Calculated properties

When the reaction HF(g) → F(surface) + 1/2 H2(g) on initially bare Au(100), after adsorbing 23.8 F per nm² (1.34 nm² cell) is calculated with r2SCAN+rVV10 (remark: this method missed its lab check; a rebuilt layer, which a real surface needn't reach), the mean ΔE_rxn from zero up to this coverage is 1.04 eV.
We ran r2SCAN+rVV10 on the band of the antisymmetric Si-N stretch of NH2 bonded to two Si (one mode per cell) at the reacting site before the step N-MoF5* + NH3 → N-MoF4(NH2)* + HF (earlier: MoF6 binds at N-H and loses F as HF; one surface proton had also moved) on β-Si3N4(0001) with NH2 and NH coverages of 6.0 and 6.0 nm⁻² (1.5 nm² cell) and found that its mean bond length ⟨r⟩ of the stretching bonds is 1.825 Å and its Cartesian interatomic force constant along the bond is 9.7 eV/Å².
When a Cl atom (bonded to Ta; Cl-Ta 2.29 Å; one of 2 alike) of intact adsorbed TaCl5 on fluorinated (-111) face of monoclinic-phase HfO2 carrying 18.3 fluorine atoms per square nanometer (coverage 0.76 per nm²) is calculated with r2SCAN on r2SCAN+rVV10 geometries (remark: the surface is metastable, as it has a lower form; partly dissociated, with a bond stretched by over 18%; a bond of the surface opens), the initial-state Bader charge of Cl (no core hole) is -0.47 e, the q_Bader(Cl) with the core hole (hole charge included) is 0.12 e and the gain in QTAIM electron population of the adsorbate due to the core hole (exaggerates the charge transfer) is 0.11.
We ran RPBE ΔSCF on r2SCAN+rVV10 geometries on a C atom (in C4H12NSi; bonded to 3 H and N; C-N 1.46 Å) of reacted SiMe2(NMe2)2 (split into C4H12NSi (on Ta) and C2H6N (on Ta)) on bare θ-TaN(0001), ending in Ta (coverage 1.12 per nm²) (remark: its lab check passed, but had no case like this; the surface is metastable, as it has a lower form; other products may be lower) and found that its C 1s binding energy (referenced to the Fermi level, calibrated to one measured line) is 285.68 eV.
We ran PBE0-D3(BJ)//ωB97X-D3(BJ) on the metathesis reaction NbBr5 + SiH2Cl2 → NbHBr4 + SiHBrCl2 in the gas phase (remark: not checked against measurements) and found that its ΔH_r(T = 298 K) is 9.4 kJ/mol.
We ran r2SCAN on vacancy-assisted Sc migration in HfB2 [P6/mmm, #191] (on Hf's site, paired with a vacancy of Hf) (remark: not checked against measurements; activation energies built on it missed their lab check) and found that its activation energy for migration within the (001) plane is 6.48 eV, its upper bound on the 3D migration barrier is 9.02 eV and its E_saddle,max (solute hops) − E_min (solute–vacancy pair) is 5.28 eV.
When an interstitial Ni atom complexed with a substitutional In atom (Ni_i–In_Si) in Si (net spin 1 μB at charge 0 and 0 μB at charge -1, in a metastable form at charge -1) is calculated with HSE06 (remark: such values missed their lab check), the emission FWHM at 0 K for electron capture in charge state 0 is 0.10 eV and the spectral width of the emission at T = 0 K (h⁺ capture, initial q = -1) is 0.10 eV.
When Co substituting for Hf (Co_Hf) in hafnon (HfSiO4) (charge -1, spin 2, about C2v symmetry, nucleus: O with 1 Si at 1.59 Å and 1 Hf at 2.01 Å, 2.64 Å from the atom with the most spin, mean of 2 alike) is calculated with r2SCAN on HSE06 geometries (remark: in a test radical the isotropic part was over 25% off the all-electron value), the isotropic ¹⁷O hyperfine constant A_iso is -1.28 MHz and the A_dip(¹⁷O) (A∥ = A_iso + 2A_dip) is -1.43 MHz.
When HfO2:(Sr,Nb) in the polar Pca2₁ phase, on 3.12% and 6.25% of cation sites respectively (stress-free, one quasi-random Hf29Nb2SrO64 cell) is calculated with LDA (remark: not checked against measurements), the Hill-averaged bulk modulus is 229 GPa and the modulus of rigidity (Hill average) is 115 GPa.
We ran HSE06 on Y substituting for Hf complexed with F substituting for O (Y_Hf–F_O) in HfZrO4 [Pc, #7] (polar orthorhombic phase, Hf and Zr in alternate (001) planes, charge -1, spin 1/2, on the O site with 1 Hf and 2 Zr at a mean 2.11 Å, about C1 symmetry, nucleus: Hf with 7 O at 2.05 to 2.25 Å, 3.23 Å from the atom with the most spin) (remark: this charge is never the stable one) and found that its Voronoi spin population of the atom is 0.086 electrons, its p-projected spin magnetization within the atom's PAW sphere is 0.002 electrons and its d-projected spin magnetization within the atom's PAW sphere is 0.067 electrons.
When EtSH adsorbed on bare rutile GeO2(110) (coverage 0.93 per nm², intact) is calculated with RPBE-D3//r2SCAN+rVV10 (remark: not checked against measurements; depends on the slab's thickness), the adsorption energy E_ads (negative = exothermic) is -1.28 eV.
When a lone Mn ad-atom on Re(0001) is calculated with r2SCAN+rVV10 (remark: this method missed its lab check on metal adatoms), the adatom adsorption energy, E_ads = E(slab+atom) − E(slab) − E(atom) is -3.494 eV.
When the reaction Ir(hfac)(CO)2* + O* → Ir(hfac)(CO)* + CO2* on Ir(100) (hfac: hexafluoroacetylacetonate) is calculated with rev-vdW-DF2 (remark: this method puts whole depositions too far uphill; a bond is so stretched that an adsorbate may be little more than its pieces), the ΔE_rxn (species adsorbed separately) is 0.03 eV.
We ran PBEsol on rescaled r2SCAN geometries on an additional B atom in a-Ti60Ni40 (in one cell, at the highest saddle of the easiest endless path, with nearby atoms Ni 1.96, Ni 2.10, Ti 2.18, Ti 2.26, Ti 2.28, Ti 2.44, Ti 2.51 Å away, without zero-point energy) (remark: not checked against measurements; a learned potential made the glass) and found that its E_a for permeation per atom, referenced to α-rhombohedral B is 0.33 eV and its diffusion activation energy is 1.46 eV.
When an ordered monolayer of the amine C12H27N (R-NH2 → RNH2*, R = dodecyl) on bare MgO(100) (3.79 molecules per nm², 1 per cell) is calculated with rev-vdW-DF2, the number of gauche defects in the chains is 0 per cell, the mean number of surface anchoring bonds is 1 per molecule and the N(molecule)–Mg(surface) bond length is 2.29 Å.
When the reaction SiH3Cl* → SiH2Cl* + H* on Si-terminated TaSi2(10-12) precovered with 11.8 Si per nm² (1.53 nm² cell) is calculated with harmonic transition-state theory on RPBE//rev-vdW-DF2, the log10 of the reverse rate constant in s⁻¹ at 300 °C, per site at unit coverages is -2.1 and the common logarithm of the reaction probability per molecule striking the surface from the gas at 300 °C is -10.2.
When C on Si's site next to Mg on Si's site in 4H-SiC [P63mc] (4H polytype, charge 0, spin 1, on the hexagonal site of Si and the quasi-cubic site of Si, about C1 symmetry, nucleus: Si with 4 C at 1.86 to 1.89 Å, 1.86 Å from the atom with the most spin) is calculated with PBEsol on HSE06 geometries (remark: the ground state is unsure; the isotropic part lacks core polarization), the isotropic ²⁹Si hyperfine parameter A_iso is 12.4 MHz and the anisotropic part b of the silicon-29 hyperfine interaction (where A∥ = a + 2b) is 0.15 MHz.
When a shorted capacitor of wurtzite Ga0.67Sc0.33N (0001) between N-ended VN(111) electrodes (8 cation planes thick, ordered alloy with zigzag chains of the rarer cation, rock-salt VN strained to fit the film, abrupt single-domain model, planes counted from the interface that the polarization points away from) is calculated with r2SCAN+rVV10 (remark: not checked against measurements; an electrode reconstructed), the layer-resolved density of states at E_F for cation layer 1 is 0.0089 per eV per cation, the layer-resolved density of states at E_F for cation layer 2 is 0.0012 per eV per cation, the layer-resolved density of states at E_F for cation layer 3 is 0.00022 per eV per cation, the layer-resolved density of states at E_F for cation layer 4 is 5.4e-05 per eV per cation, the layer-resolved density of states at E_F for cation layer 5 is 8.2e-05 per eV per cation and the layer-resolved density of states at E_F for cation layer 6 is 0.00030 per eV per cation.
We ran r2SCAN+rVV10 on a 4-atom Nb cluster on Ag(111) (lowest flat-lying form) and found that its d_min(Nb-Nb) in the cluster is 2.37 Å, its shortest adsorbate–Ag(surface) distance is 2.76 Å, its sum of the Bader charges of the cluster atoms is 1.27 e, its net Hirshfeld spin moment of the cluster is 0.8 μB and its E_adh, frozen free-cluster reference (positive = bound) is 7.05 eV.
When HI(ads) → H(ads) + I(ads) over Mo(110) at 1.8 nm⁻² CH2CHCHCH2 precoverage (1.12 nm² cell) is calculated with optB88-vdW//rev-vdW-DF2 (remark: not checked against measurements; the layer has a lower arrangement that the search missed), the ΔE_rxn (species adsorbed separately) is -2.61 eV.
We ran HSE06 on r2SCAN+rVV10 geometries on (Ca, Zr) co-substituted perovskite SrTiO3 (6 Ca on Sr sites and 6 Zr on Ti sites per 8 formula units) (one quasi-random cell, stress-free) (remark: not checked against measurements; the perovskite cell's tilts and polarity may come from its cation order) and found that its total energy minus the combined energy of 0.25 SrTiO3 and 0.75 CaZrO3, each in the perovskite structure is 99.9 meV per formula unit.
We ran PBEsol on HSE06 geometries on Ge substituting for Y complexed with Ca substituting for Y (Ge_Y–Ca_Y) in C-type Y2O3 (charge +1, spin 1/2, on the Y site with 6 O at a mean 2.28 Å and the Y site with 6 O at a mean 2.28 Å, about C1 symmetry, nucleus: Y with 6 O at 2.24 to 2.36 Å, 4.95 Å from the atom with the most spin) and found that its Voronoi spin population of the atom is 0.003 electrons.
When the reaction H2O → OH* + H* (dissociative adsorption) on bare wurtzite ZnO(10-10) (1.34 nm² cell) is calculated with r2SCAN+rVV10, the H–O interatomic distance for the new bond in the product structure is 0.97 Å and the O–Zn interatomic distance for the new bond in the product structure is 1.96 Å.
When the etch step (*O)2Si(CH3)2 + HF(g) + NH3(g) → (*O)SiF(CH3)2 + *OH + NH3(g) (HF breaking the Si-O back bond, with NH3 as the proton's relay) on amorphous SiO2 with a surface Si-CH3 density of 4.1 nm⁻² (at the Si that starts bonded to O at 1.64, O at 1.65, C at 1.84 and C at 1.85 Å, whose 1.64 Å bond breaks, 1.45 nm² cell) is calculated with transition-state theory on HSE06-D3(BJ)//r2SCAN+rVV10 with a CCSD(T) cluster correction (remark: r2SCAN+rVV10 missed its lab check on barriers; may include the release of crowding strain; one patch of a glass that a learned potential made; one site of one small amorphous model), the decadic logarithm of the barrier-crossing rate constant in s⁻¹ from the adsorbed state at 25 °C is -6.4, the decadic logarithm of the barrier-crossing rate constant in s⁻¹ from the adsorbed state at 250 °C is 1.0 and the decadic logarithm of the barrier-crossing rate constant in s⁻¹ from the adsorbed state at 600 °C is 4.8.
When a Si atom (bonded to 4 N at 1.71 to 1.87 Å; 1.9 Å from the defect's centre; 1.2 Å into the amorphous Si3N4 from the interface at the N face (000-1) of Al0.25Ga0.75N) at an N dangling bond (backed by two Ga and one Al) (charge -1; 0.7 Å into the Al0.25Ga0.75N from the interface at the N face (000-1) of Al0.25Ga0.75N) in a stack of Si3N4/Al0.25Ga0.75N stack with interfaces on the polar Al0.25Ga0.75N faces is calculated with HSE06 ΔSCF (remark: atoms' shifts narrowly missed their lab check; one small model of the interface; the defect has rebonded away from its first site; the frozen core made Si's shifts 12% too large in test molecules), the Si 2p CLS vs. the same atom with the defect absent is -0.45 eV.
When Cl at the bcc W Σ9 (114)[1-10] symmetric tilt GB (substituting for W 1.4 Å from the boundary plane, one solute atom per 0.85 nm²) is calculated with r2SCAN (remark: this method missed its lab check; the solute relaxes over 1 Å off that site), the solute segregation energy, referenced to a substitutional site in bulk W (negative values favour segregation) is -2.54 eV.
We ran r2SCAN+rVV10 on one P atom on free-standing pristine monolayer 1H-WSe2 (at the transition state for passing through) (remark: bonds of the sheet break open) and found that its perpendicular distance to the sheet mid-plane is 0.01 Å, its net atomic charge of P from Bader analysis is -0.27 e, its atomic magnetic moment of P, integrated over the PAW sphere is 0.04 μB, its shortest distance between the guest P and the W atoms of the sheet is 2.26 Å, its shortest distance between the guest P and the Se atoms of the sheet is 2.32 Å and its maximum displacement magnitude u_max among sheet atoms is 0.72 Å.
We ran r2SCAN on Ge hopping between interstitial positions in MoN [Pnma, #62] (axes b < c < a) and found that its Bader charge of Ge in the lowest-energy configuration is -0.55 e, its Ge magnetic moment in the lowest-energy configuration is 0 μB, its defect-induced volume change upon relaxation, lowest-energy state is 22.0 Å^3, its nearest germanium-molybdenum separation in the lowest-energy state is 2.37 Å and its nearest germanium-nitrogen separation in the lowest-energy state is 2.68 Å.
When a Zr atom (bonded to 4 O at 1.92 to 2.10 Å, 1 Cl at 2.61 Å and 1 N at 2.87 Å; bonded to the added Cl; 2.8 Å into the monoclinic ZrO2(010) from the electrode's outer plane) at Cl on O's site (2.3 Å into the monoclinic ZrO2(010) from the electrode's outer plane) in a stack of TiN(001)–monoclinic ZrO2(010)–TiN(001) sandwich structure is calculated with PBEsol ΔSCF on r2SCAN geometries (remark: atoms' shifts narrowly missed their lab check; one small model of the interface; the stack has a lower, rebuilt form; includes a wider rearrangement of the stack; the stack's own moments are left out; a final state screened by an electron from the metal, up to 1 eV under the poorly screened one; the oxide's binding energies are probably too high), the shift in Zr 3d core-electron binding energy (CEBE) on going from ZrF4 gas (vacuum-level zero) to the solid (Fermi-level zero) is -9.23 eV.
We ran r2SCAN on an H atom (neighbours Ga at 1.57 Å (which has 4 O), In at 2.10 Å (3 O); nearest O at 2.41 and 2.69 Å) at an O vacancy holding one H (charge -1; as H on metal; the missing O was bonded to 1 In and 2 Ga; nearest metals In at 1.5 Å, Ga at 2.1 Å, Ga at 2.1 Å, In at 3.2 Å and Ga at 3.4 Å) in amorphous ternary oxide containing indium and gallium in a mole ratio of 2 to 1 (remark: such values missed their lab check, which had only other elements; a learned potential made the glass; the structure isn't a minimum in HSE06; it may ionize in a larger cell; metals trap two of the electrons, and in HSE06 such forms are almost never as stable as charge +1) and found that its nuclear quadrupole coupling constant C_Q of ²H is 0.079 MHz and its electric field gradient asymmetry parameter is 0.13.
When Er substituting for Si (Er_Si) in ZrSiO4 [I4_1/amd, #141] is calculated with r2SCAN (remark: this charge state isn't settled), the shortest Er–O bond length, q = -1 is 2.02 Å and the off-center distance of the Er dopant, charge state -1 is 0.59 Å.
We ran r2SCAN+rVV10 on the etch step *Al + *OH + HCl(g) → *Al-Cl + H2O(g) (HCl turning OH into H2O; once the site has reacted with 1 HCl) on pristine α-Al2O3(1-102) (1.22 nm² cell) and found that its interatomic distance between the newly bonded Al and Cl atoms in the product is 2.15 Å.